According to r2SCAN+D3(BJ), SnO in Cmce (started as Cmc21) has a relative energy per atom vs. the Cmce (form 1) polymorph of 0.000 meV atom⁻¹.